Calculated properties

Calculations on Co diffusing by the vacancy mechanism in niobium disilicide (space group P6₂22, no. 180) (substitutional on the Nb site, paired with V_Nb) with PBEsol on r2SCAN geometries (remark: not checked against measurements) yield a vacancy–solute binding energy, positive for attraction of 0.26 eV.
With RPBE on r2SCAN geometries, we obtain for Ga diffusing by the vacancy mechanism in divanadium nitride (space group P3̄1m, no. 162) (on the V sublattice, in a pair with one V vacancy) (remark: not checked against measurements) a vacancy–solute binding energy, positive for attraction of 0.45 eV.
With r²SCAN, we obtain for Mo migration by the vacancy mechanism in ZrC (space group Fm-3m) (on Zr's site, paired with a vacancy of Zr) (remark: not checked against measurements) a vacancy–solute binding energy, positive for attraction of 0.85 eV.
With r²SCAN, we obtain for Nb diffusing by the vacancy mechanism in Ta₂AlC (space group P6₃/mmc, no. 194) (substitutional on the Al site, paired with V_Al) (remark: not checked against measurements) a vacancy–solute binding energy, positive for attraction of -0.07 eV.
With RPBE on r2SCAN geometries, we obtain for Ge diffusing by the vacancy mechanism in tantalum diboride (space group P6/mmm, no. 191) (substitutional on the Ta site, paired with V_Ta) (remark: not checked against measurements) a vacancy–solute binding energy, positive for attraction of 0.04 eV.
With RPBE on r2SCAN geometries, we obtain for Ti diffusing by the vacancy mechanism in OsAl (space group Pm3̄m, no. 221) (substitutional on the Al site, paired with V_Al) (remark: not checked against measurements; in the lowest pair an atom of Os has filled the Al vacancy and left its own site empty) a vacancy–solute binding energy, positive for attraction of -0.03 eV.
Calculations on Zr diffusing by the vacancy mechanism in Ti₂AlC (space group P6₃/mmc, no. 194) (substitutional on the Al site, paired with V_Al) with optB86b-vdW on r2SCAN geometries (remark: not checked against measurements) yield a vacancy–solute binding energy, positive for attraction of 0.03 eV.
Calculations on Ga diffusing by the vacancy mechanism in niobium mononitride (space group P6̄m2, no. 187) (substitutional on the Nb site, paired with V_Nb) with optB86b-vdW on r2SCAN geometries (remark: not checked against measurements) yield a vacancy–solute binding energy, positive for attraction of 0.35 eV.
With r²SCAN, we obtain for Pd diffusing by the vacancy mechanism in hafnium monocarbide (space group Fm3̄m, no. 225) (substitutional on the Hf site, paired with V_Hf) (remark: not checked against measurements) a vacancy–solute binding energy, positive for attraction of 1.98 eV.
Calculations on Ir diffusing by the vacancy mechanism in molybdenum phosphide (space group P6̄m2, no. 187) (substitutional on the Mo site, paired with V_Mo) with optB86b-vdW on r2SCAN geometries (remark: not checked against measurements; a structure wasn't relaxed in its final electronic state) yield a vacancy–solute binding energy, positive for attraction of 0.30 eV.
With r²SCAN, we obtain for Sb migration by the vacancy mechanism in TaSi2 (space group P6222) (on Si's site, paired with a vacancy of Si) (remark: not checked against measurements) a vacancy–solute binding energy, positive for attraction of 0.74 eV.
Calculations on Bi migration by the vacancy mechanism in TiN (space group Fm-3m) (on N's site, paired with a vacancy of N) with PBEsol on r2SCAN geometries (remark: not checked against measurements) yield a vacancy–solute binding energy, positive for attraction of 0.26 eV.